formula, symmetry, method, result, lab value
beta-Bi₂Pd, -, DFT-PBEsol, computed band gap Eg 0.0 eV, "band gap 0 eV (β, a metal, no gap)"
Sb1 Te1 Y2, R-3m, hybrid DFT (HSE06), computed band gap Eg 0.0 eV, -
Ga3 Lu1 Zn1, I4mm, DFT-PBEsol, formation energy per atom -0.3 eV atom⁻¹, -
HfTaGe, Ima2, r²SCAN-L, electronic density of states near the Fermi level (within about 0.2 eV) 0.484 states/eV per atom, -